At the RPBE+D4 level, diffusion of the interstitial C along the coincidence interface of Al3Sc(111) with two sheets of graphene (graphene strained by 1.8% and 1.8% to fit a 3:16 surface-cell match at 30° rotation) (remark: the same calculation in r2SCAN missed its lab check; an idealized interface) shows an E_segr vs the same defect in bulk Al3Sc (<0 = bound) of -0.59 eV.
According to optB88-vdW//rev-vdW-DF2, the reaction Ni(dmap)2* → Ni(dmap)* + dmap* on Ni/Si-terminated NiSi(111) precovered with 10.4 O per nm² (1.54 nm² cell, dmap: 1-dimethylamino-2-propoxide) (remark: the same calculation in rev-vdW-DF2 missed its lab check on clean surfaces' barriers; the layer has a lower arrangement that the search missed; the barrier may be far too high, as the path may not begin at the reactant's lowest pose; the surface itself rearranges; counts from the reactant's rearranged layer; the top may be too high, as its layer is in a higher form than the reactant's; may include a further rebuilding of the surface; a lower path may have been missed; any barrier to entering the layer is left out) has a transition-state level on the energy profile, with the gas-phase reactant as zero of -2.10 eV.
According to LAK on r²SCAN geometries, an O atom (bonded to 2 Ga and 1 Zn; to 2 Ga and 2 Zn without the defect; 3.72 Å from the defect) at interstitial H (charge -1; as a hydroxyl; nearest metals Zn at 2.3 Å, Ga at 2.5 Å, In at 2.7 Å, In at 3.0 Å and Ga at 3.1 Å) in a-In–Ga–Zn–O with cation ratio In:Ga:Zn = 2:3:1 (remark: such values missed their lab check; a learned potential made the glass; it may ionize in a larger cell; metals trap two of the electrons, and in HSE06 such forms are almost never as stable as charge +1; includes a lasting rearrangement of the glass) has a ¹⁷O quadrupolar coupling constant C_Q of 5.34 MHz.
According to RPBE//r²SCAN+rVV10, the reaction Br(g) → Br(surface) on (100) surface of Si0.5Ge0.5, reconstructed p(2×2) with buckled dimers and initially bare, after adsorbing 9.8 Br per square nanometre (in-plane supercell area: 1.23 nm2) (remark: r2SCAN+rVV10 missed its lab check on metals; a rebuilt layer, which a real surface needn't reach; one random arrangement of the alloy) has an average ΔE of reaction over the coverage range from zero to the present coverage of -2.40 eV.
At the PBE0-D3(BJ)/SMD//B3LYP-D4 level, the reaction of the SiGe model cluster GeH2(OH)-SiH3 with OH⁻ and N(CH3)4⁺ in water that breaks the Ge–Si bond (3 additional explicit water molecules, 1 M preassociated etchant, associative pathway) (remark: this method missed its lab check) shows a relative Gibbs energy of the post-reaction complex (25 °C, separated reactants as zero) of 1.7 kJ mol⁻¹.
According to HSE, the zinc–nitrogen complex (Zn_Ga–N_O) in IGZO (space group P2/m) (ordered-cation cell, O site, neighbours 2 Ga + 2 Zn, d_avg = 1.99 Å, M = 2 μB (q = +2), M = 1 μB (q = +1), metastable at q = +1) (remark: one charge is never the lowest (negative U); such energies were too low in their lab check) has an E_abs for electron photoemission to the conduction band from q = +1 (vertical) of 2.46 eV and a vertical luminescence energy for valence-band hole capture, initial defect charge +1 of 0.56 eV.
At the HSE06-D3(BJ)//r²SCAN+rVV10 level, the reaction OH* + H2S → SH* + H2O (surface group's replacement) on hydroxylated β-Ga2O3 substrate, (010) face, OH site density 5.8 nm^-2 (terminal) and 5.8 nm^-2 (bridging) (1.37 nm² simulation cell) (remark: not checked against measurements) shows an adsorption energy before reaction (negative if bound) of -0.59 eV, an energy change on going from the separated reactants to the separated products of -0.31 eV, a product-complex energy relative to the separated reactants (products adsorbed, not yet desorbed) of -0.72 eV and a desorption energy of the gaseous product of 0.41 eV.
At the PBEsol ΔSCF on HSE06 geometries level, a Hf atom (bonded to 6 O at 2.03 to 2.22 Å; 4.9 Å from the defect's centre; 3.2 Å into the amorphous HfO2 from the interface) at interstitial O (charge 0; 0.7 Å into the amorphous SiO2 from the interface) in a stack of amorphous HfO2 on amorphous SiO2 (remark: atoms' shifts narrowly missed their lab check; one small model of the interface; includes a wider rearrangement of the stack; atoms move off their sites; the frozen core made Hf's shifts 21% too large in test molecules) shows a Hf 4f chemical shift relative to the same atom in the absence of the defect of -0.04 eV, a Hf 4f ΔBE, initial-state part (with defect minus without, same atom) of -0.04 eV and a screening part of the defect-induced Hf 4f core-level shift (same atom, with vs. without the defect) of 0.00 eV.
According to RPBE, Co-for-Ni substitution at the coincidence-site-lattice interface of NiAl(110) with O-terminated α-quartz SiO2(0001) (one solute per 1.74 nm² of interface, lattice-matched at 15:8 surface cells with a 30° twist, mismatch strain of 2.9% and 0.8% taken up by SiO2) (remark: not checked against measurements; an idealized interface, with no sites tried inside the SiO2; the partner has distorted) has a lowest segregation energy, referenced to a substitutional site in bulk NiAl (negative values favour segregation) of 0.12 eV.
According to rev-vdW-DF2, SiH2CH3(ads) → SiHCH3(ads) + H(ads) on Ti5Si3(0001) with mixed Si/Ti termination (remark: this method missed its lab check; the program warned about an electronic state) has an ETS − EIS, with the adsorbed reactant as initial state of 0.66 eV.
At the rev-vdW-DF2 level, CoCp(CO)2 adsorbed on Co/Si-terminated CoSi(100) precovered with 5.1 I per nm² (periodic surface cell of 1.56 square nanometres) (remark: a rough estimate, and no saddle) shows an adlayer penetration energy, referenced to the gas-phase molecule of 1.17 eV.
According to PBEsol on rescaled r²SCAN geometries, an extra Ar atom in amorphous Ti35Al15N50 (in one cell, at the most stable site, with nearby atoms Ti 2.57, Ti 2.58, Ti 2.58, N 2.69, Al 2.71, N 2.72, N 2.83, N 2.83, N 2.85, Ti 3.01, Ti 3.06, Ti 3.16 Å away, without zero-point energy) (remark: not checked against measurements; a most stable site has a host atom moved to another place, and a lower one may have been missed; a learned potential made the glass) has a minimum solution energy per Ar atom, referenced to gaseous Ar of 3.01 eV.
At the HSE06-D3(BJ)//r²SCAN+rVV10 level, the reaction O-H* + ZnMe2 → O-ZnMe* + CH4 (first ligand exchange) on hydroxylated rutile SnO2(110) with 4.7 terminal OH and 4.7 bridging OH per nm² (1.29 nm² simulation cell) (remark: r2SCAN+rVV10 missed its lab check on barriers; sensitive to the slab's thickness) shows an activation energy from the adsorbed state of 0.39 eV, a transition-state energy relative to the separated reactants of -0.13 eV, a reverse activation barrier measured from the adsorbed final state of 1.68 eV and an overall reaction barrier, maximum energy rise from any state to a subsequent state, including product desorption of 0.39 eV.
At the LC-ωPBE-D3(BJ)/SMD//B3LYP-D4 level, the aqueous Ti(OH)3-OTi(OH)3 + F⁻ reaction (Ti–O cleavage, TiO2 cluster model) (6 additional explicit water molecules, 1 M etchant, pathway in which the metal first binds the incoming group) (remark: this method missed its lab check; includes the metal's uptake of water; the metal may hold too few waters; forms with a further bridge, which can be much lower, were left out) shows a ΔG of the reactant complex vs. separated reactants (25 °C) of -0.6 kJ mol⁻¹, a ΔG_TS1 relative to the sum of the isolated reactants (Ti–F bond making, T = 25 °C) of 9.4 kJ mol⁻¹, a ΔG of the intermediate vs. separated reactants (bond intact, new ligand other than H2O on the metal, 25 °C) of -27.1 kJ mol⁻¹, a G(TS2) − G(separated reactants) for the Ti–O bond-breaking step at 25 °C of 11.2 kJ mol⁻¹ and a relative Gibbs energy of the post-reaction complex (25 °C, separated reactants as zero) of 3.7 kJ mol⁻¹.
According to PBEsol on HSE06 geometries, the vacancy–hafnium complex (V_Al–Hf_Al) in α-alumina (charge +2, spin 2, about C1 symmetry, nucleus: O with 3 Al at 1.90 to 2.05 Å, 2.84 Å from the atom with the most spin) (remark: the ground state is unsure) has a ¹⁷O A_iso of -7.05 MHz, a uniaxial hyperfine constant b of the oxygen-17 nucleus (A∥ = a + 2b) of -22.0 MHz, a nuclear quadrupole coupling constant of ¹⁷O of -8.17 MHz and a Voronoi atomic spin population ρ of 0.610 electrons.
At the HSE06 ΔSCF on r²SCAN+rVV10 geometries level, an N atom (bonded to 2 C and Zr, and to Si of the surface; one of 3 alike) of intact adsorbed ZrCp(NMe2)3 on clean β-Si3N4(0001) surface (adsorbed at an areal density of 0.67/nm²) (remark: its lab check passed, but had no case like this; the surface is metastable, as it has a lower form; partly dissociated, with a bond stretched by over 18%) shows a N 1s binding energy (referenced to the vacuum level of the adsorbate-free surface, calibrated to one measured line) of 404.70 eV and a binding energy offset of the nitrogen 1s photoemission peak from the substrate's own peak of 2.04 eV.